crystal, system, method, remark, BE(C 1s) relative to E_vac of the surface prior to adsorption (single-line experimental calibration) [eV]
"SiO2 (amorphous, Si-CH3 coverage 4.1 nm⁻²)", "C atom (bonded to 3 H and C; C-C 1.50 Å) of intact adsorbed AlMe2(OiPr), coverage 0.69 × 10¹⁴ cm⁻²", PBEsol ΔSCF on r²SCAN+rVV10 geometries, "its lab check passed, but had no case like this; one small patch, and a learned potential made the glass", 289.36